Crystal	Case	Theory	Shortest distance from the molecule's N to the surface's Zr [Å]	Net Bader charge of the adsorbed molecule [e]
hydroxylated monoclinic ZrO2(-111), with 4.5 bridging OH per nm²	(ethylcyclopentadienyl)(pyrrolyl)ruthenium adsorbed, 1.33 nm² cell	r²SCAN+rVV10	2.49	0.06